Within ωB97M-V//ωB97X-D3(BJ), gaseous Hf(OMe)3(OSiMe3) (name: trimethoxo(trimethylsiloxo)hafnium) is found to have an O 2p character of the vertically ionized orbital of 46 %, a C 2p character of the vertically ionized orbital of 38 %, a H 1s character of the vertically ionized orbital of 6 %, a Si 3p character of the vertically ionized orbital of 4 % and a r_rms of the orbital vacated on vertical ionisation of 2.5 Å.